At the PBEsol on rescaled r2SCAN geometries level, a free-standing 0.78 nm diameter [100] nanowire of CoSi (P213) (20 atoms per repeat, as Co10Si10) (remark: functionals differ widely on its moments) shows a min. on-site moment μ_min (negative if antiparallel to μ_max) of -0.33 Bohr magnetons and a sum of local magnetic moments per 20-atom cell of 0.07 Bohr magnetons.